First-principles data

amorphous InGaZnO4 (cooled at 3 K/ps), O atom (neighbours Ga at 1.81 Å (which has 4 O), Ga at 1.84 Å (4 O), Zn at 1.92 Å (4 O)), defect-free, quenched sample 4, 1 eV broadening, energy scale calibrated to ZnO's measured peak by r2SCAN with a full core hole (remark: such values missed their lab check; a learned potential made the glass) -> O K-edge XANES onset energy at σ = 0.25 Mb 532.87 eV, O K-edge XAS intensity-weighted average energy (IWAE, 528–548 eV) 538.93 eV, O K-edge NEXAFS peak position (1st of 3) 536.2 eV, energy position of oxygen K-edge XANES peak 2 of 3 539.0 eV, position of the 3rd of 3 oxygen K-edge X-ray absorption peaks 543.0 eV